Simulation summary

Compound, Space group, Case, Method, Remark, Result
wurtzite AlN, P63mc, "Si on Al's site, charge 0, spin 1/2, about Cs symmetry, nucleus: Al with 4 N at 1.87 to 1.90 Å, 3.13 Å from the atom with the most spin, mean of 2 alike", PBEsol on HSE06 geometries, this charge is never the stable one, ²⁷Al nuclear quadrupole coupling constant (NQCC) -2.57 MHz; local spin population from Voronoi analysis 0.013 electrons
amorphous In-Zn oxide (In:Zn = 1:3), -, "O atom (bonded to 1 In and 3 Zn; 3.99 Å from the defect) at an O vacancy holding one H (charge -1; as H on metal; the missing O was bonded to 3 In and 1 Zn; nearest metals In at 1.7 Å, Zn at 2.0 Å, Zn at 2.2 Å, Zn at 2.7 Å and Zn at 3.0 Å)", DFT (r2SCAN), "not checked against measurements; a learned potential made the glass; it may ionize in a larger cell; metals trap two of the electrons, and in HSE06 such forms are almost never as stable as charge +1; without the cell's charged background, about 0.2 eV higher per unit of positive charge; with the core hole its sign may differ", initial-state O 1s core-level binding energy shift relative to the O average in the defect-free film 0.50 eV; initial-state O 1s core-level shift (CLS) from the same atom's binding energy in the pristine structure 0.03 eV